Calculated properties

RPBE//rev-vdW-DF2 run on reaction SiCl2* → SiCl* + Cl* on Si-terminated ZrSi2(021) (axes c < a < b) (remark: the saddle is mainly another motion than the bond's breaking) finished: intrinsic activation energy of the surface step, from the adsorbed reactant = 0.30 eV, transition-state level on the energy profile, with the gas-phase reactant as zero = -1.38 eV